| crystal | space group | system | method | remark | result |
|---|---|---|---|---|---|
| InGa2BSb4 | R3m | at a pressure of 4 GPa | rev-vdW-DF2 | - | average DOS within approximately ±0.2 eV of the Fermi level 0.086 states/eV per atom |
| Cd3Zn2Se3Te2 | R3m | at a pressure of 4 GPa | PBEsol | - | average DOS within approximately ±0.2 eV of the Fermi level 0.274 states/eV per atom |
| V4N | Pm-3m | - | r2SCAN+SOC | - | average DOS within approximately ±0.2 eV of the Fermi level 1.136 states/eV per atom |
| Zr2CoZn | P4/mmm | - | rMS-RPBEl | not the ground state; doubtful | average DOS within approximately ±0.2 eV of the Fermi level 0.770 states/eV per atom; average v_F 3.104 10⁵ m/s |
| BaRu2SiP | I4mm | -3% uniaxial deformation along [001], cell otherwise fixed | r2SCAN | - | average DOS within approximately ±0.2 eV of the Fermi level 0.388 states/eV per atom; E(ε) − E(0) 4.435 meV/atom; longitudinal stress in uniaxial tension (+) or compression (−) -2.460 GPa |
| TaCr2BC | Pmc2_1 | - | HSE06 | - | average DOS within approximately ±0.2 eV of the Fermi level 0.450 states/eV per atom |
| Sn3S4Te2 | P-3m1 | - | HSE06 | - | average DOS within approximately ±0.2 eV of the Fermi level 0.177 states/eV per atom |
| NaScTa2O6 | Fm-3m | - | PBEsol | - | average DOS within approximately ±0.2 eV of the Fermi level 0.534 states/eV per atom |
| AuNi2InSn4 | P-3m1 | +1% biaxial strain in the (11-20) plane, other dimensions held | HSE12 | - | average DOS within approximately ±0.2 eV of the Fermi level 0.342 states/eV per atom; E(ε) − E(0) 2.662 meV/atom; average in-plane stress (σ_xx + σ_yy)/2 (tensile > 0) 2.015 GPa |
| IrSn4 | Ccce | +2% [001] uniaxial strain | PBEsol | doubtful | average DOS within approximately ±0.2 eV of the Fermi level 0.430 states/eV per atom; E(ε) − E(0) 3.544 meV/atom |
| Ge2TeSe6 | C2/m | +1.6% biaxial strain in the (010) plane | rev-vdW-DF2 | - | average DOS within approximately ±0.2 eV of the Fermi level 0.229 states/eV per atom; E(ε) − E(0) 2.254 meV/atom; average in-plane stress (σ_xx + σ_yy)/2 (tensile > 0) 0.973 GPa |
| Cu2AgIn4 | R-3m | - | HSE06 | - | average DOS within approximately ±0.2 eV of the Fermi level 0.328 states/eV per atom |
| CoAl2 | Fm-3m | - | SCAN+rVV10 | - | average DOS within approximately ±0.2 eV of the Fermi level 0.581 states/eV per atom; average v_F 6.042 10⁵ m/s |
| Ti4VC2N3 | R3m | - | r2SCAN | - | average DOS within approximately ±0.2 eV of the Fermi level 0.328 states/eV per atom |
| Pt6GeSi2 | Fmmm | -0.8% (001) biaxial strain | rSCAN | - | average DOS within approximately ±0.2 eV of the Fermi level 0.254 states/eV per atom |
| AlB2-type TaB2 | P6/mmm | -1.5% uniaxial deformation along [0001], cell otherwise fixed | r2SCAN | - | average DOS within approximately ±0.2 eV of the Fermi level 0.306 states/eV per atom; average v_F 9.367 10⁵ m/s; E(ε) − E(0) 3.187 meV/atom; longitudinal stress in uniaxial tension (+) or compression (−) -7.360 GPa |
| Rh2NiSe6 | C2/m | - | vdW-DF-C09 | - | average DOS within approximately ±0.2 eV of the Fermi level 0.418 states/eV per atom |
| C15 CaPd2 | Fd-3m | - | r2SCAN | - | average DOS within approximately ±0.2 eV of the Fermi level 0.505 states/eV per atom |
| HfNbS3Te | P3m1 | - | MS-B86bl | doubtful | average DOS within approximately ±0.2 eV of the Fermi level 0.530 states/eV per atom |
| SnPo | F-43m | - | LDA | - | average DOS within approximately ±0.2 eV of the Fermi level 0.354 states/eV per atom; average v_F 4.636 10⁵ m/s; single-crystal elastic constant C11 26.29 GPa; single-crystal elastic constant C12 30.35 GPa; single-crystal elastic constant C44 -11.58 GPa |
| Au3AgIn3Sb2 | I-4m2 | -3% (110) biaxial strain | MGGAC | - | average DOS within approximately ±0.2 eV of the Fermi level 0.276 states/eV per atom |
| Ta4Ir3 | P6/mmm | - | v2-sregTM | - | average DOS within approximately ±0.2 eV of the Fermi level 0.697 states/eV per atom |
| MnB4 | Immm | +2.4% biaxial strain in (100), no Poisson relaxation | v2-sregTM | - | average DOS within approximately ±0.2 eV of the Fermi level 0.121 states/eV per atom; spin polarization around the Fermi energy -17.71 %; largest local spin magnetic moment μ_spin 0.634 Bohr magnetons |
| TaVMoGa4 | I-4m2 | - | PBEsol | doubtful: the average over energy may be far from the value at the Fermi level itself, and can even change the other way | average DOS within approximately ±0.2 eV of the Fermi level 0.669 states/eV per atom |
| L12 TiPd3 | Pm-3m | -1% biaxial strain in the (111) plane | r2SCAN | - | average DOS within approximately ±0.2 eV of the Fermi level 0.482 states/eV per atom; average v_F 2.321 10⁵ m/s; E(ε) − E(0) 3.974 meV/atom; average in-plane stress (σ_xx + σ_yy)/2 (tensile > 0) -4.231 GPa |
| MnP-type IrSi | Pnma | +1.5% (001) biaxial strain | BLYP | - | average DOS within approximately ±0.2 eV of the Fermi level 0.476 states/eV per atom |
| Cu3Ge | I4/mmm | - | r2SCAN | - | average DOS within approximately ±0.2 eV of the Fermi level 0.248 states/eV per atom; average v_F 8.945 10⁵ m/s |
| γ-MoC | - | - | HSE06 | - | average DOS within approximately ±0.2 eV of the Fermi level 0.153 states/eV per atom; average v_F 6.433 10⁵ m/s; polycrystalline shear modulus in the Voigt-Reuss-Hill approximation 276.9 GPa; polycrystalline Young's modulus (Hill) 672.2 GPa; single-crystal elastic constant C11 694.6 GPa; single-crystal elastic constant C12 236.6 GPa |
| Zr2S | P6_3/mmc | at a pressure of 5 GPa | r2SCAN | - | average DOS within approximately ±0.2 eV of the Fermi level 0.378 states/eV per atom |
| Ta4Mn3 | I4/mmm | fixed Ta4Mo3 cell | r2SCAN | - | average DOS within approximately ±0.2 eV of the Fermi level 0.247 states/eV per atom |
| Ta2PdS6 | C2/m | +0.75% (001) biaxial strain | rVV10 | - | average DOS within approximately ±0.2 eV of the Fermi level 0.115 states/eV per atom; E(ε) − E(0) 0.760 meV/atom; average in-plane stress (σ_xx + σ_yy)/2 (tensile > 0) 0.851 GPa |
| ScPtCo2 | P4/mmm | - | PBEsol | doubtful: it relaxed to a cell whose proportions differ from the given one's by over 8% | average DOS within approximately ±0.2 eV of the Fermi level 1.163 states/eV per atom; average v_F 2.434 10⁵ m/s; spin polarization around the Fermi energy -77.67 %; polycrystalline shear modulus in the Voigt-Reuss-Hill approximation 74.36 GPa; polycrystalline Young's modulus (Hill) 196.2 GPa; single-crystal elastic constant C11 255.8 GPa |